Crystal; Case; Theory; Remark; Result
(V_O + N) near the interface of amorphous SiO₂ with overlying orthorhombic HfO₂(100); within orthorhombic-phase HfO₂ at a distance of 0.3 Å from interface 1; HSE; "one site in one model; this method missed its lab check"; Fermi contact coupling of 14N at the atom carrying the most spin, charge state 0 27.7 MHz
O-site N near the a-HfO₂/a-InGa₃Zn₂O₈ interface; 1.9 Å from interface 1 in a-HfO₂, coordinated by 3 Hf and 1 Zn; HSE; "one site in one model; this method missed its lab check"; Fermi contact coupling of 14N at the atom carrying the most spin, charge state +2 30.0 MHz
N on O's site with added H near the interface of amorphous HfO2 on amorphous In3GaZn2O8; 2.6 Å into the amorphous In3GaZn2O8 from interface 1; HSE; "one site in one model; the passivant doesn't stay bonded at the defect; this method missed its lab check"; Fermi contact coupling of 14N at the atom carrying the most spin, charge state +5 41.6 MHz
O vacancy with 2 N in place of 2 O beside it near the interface of SiO2 on the polar faces of GaN; 0.7 Å from the Ga-face GaN (0001) interface (interface 1) into the amorphous SiO₂; HSE; "one site in one model; the defect moves or rebonds away from this site; this method missed its lab check"; Fermi contact coupling of 14N at the atom carrying the most spin, charge state +1 29.0 MHz
Ga-vacancy defect near the interface of a pseudomorphically strained Al₀.₂₅Ga₀.₇₅N epilayer on GaN(0001); 1.6-Å depth in GaN relative to interface 2, (0001̄) (N-polar) GaN face adjoining Al₀.₂₅Ga₀.₇₅N, bonded to 4 N atoms; HSE; "one site in one model; the defect moves or rebonds away from this site; this method missed its lab check"; Fermi contact coupling of 14N at the atom carrying the most spin, charge state +2 66.3 MHz
V_O + N near the interface of a-Al₂O₃ on a-InGa₃Zn₂O₈; 5.2 Å from interface 1 on the amorphous Al₂O₃ side; HSE; "one site in one model; this method missed its lab check"; Fermi contact coupling of 14N at the atom carrying the most spin, charge state +4 26.4 MHz
an O vacancy with 2 N in place of 2 O beside it near the interface of amorphous HfO2 on amorphous InGaZn4O7; 0.6 Å into the amorphous InGaZn4O7 from interface 1; HSE; "one site in one model; this method missed its lab check"; Fermi contact coupling of 14N at the atom carrying the most spin, charge state +5 15.1 MHz
N on O's site near the interface of amorphous Al2O3 on amorphous In3GaZn2O8; 6.9 Å into the amorphous In3GaZn2O8 from interface 1, at a site bonded to 1 Ga + 1 In + 2 Zn; HSE; "one site in one model; this method missed its lab check"; Fermi contact coupling of 14N at the atom carrying the most spin, charge state +2 34.1 MHz
O-site N near the a-SiO₂/a-InGaZnO₄ interface; 1.3 Å from interface 1 in a-InGaZnO₄, coordinated by 1 Ga and 2 In; HSE; "one site in one model; this method missed its lab check"; Fermi contact coupling of 14N at the atom carrying the most spin, charge state 0 35.1 MHz
substitutional N on the O site near the Si₃N₄ surface covered with SiO₂; 1.4 Å from interface 2 in a-SiO₂, coordinated by 2 Si; HSE; "one site in one model; this method missed its lab check"; Fermi contact coupling of 14N at the atom carrying the most spin, charge state 0 27.8 MHz